{"formula": "isolated Ta adatom on Cu(110)", "xc": "r2SCAN+rVV10", "distance to the closest Cu atom at the transition state for the easiest surface hop [Å]": 2.43, "elevation above the unadsorbed surface's outermost atom at the activated state of the easiest hop [Å]": 1.01, "atoms-in-molecules (AIM) charge at the saddle point of the minimum-barrier hop [e]": 0.80, "unsigned Hirshfeld spin moment of the adatom in the transition state for the easiest hop [μ_B]": 0.75}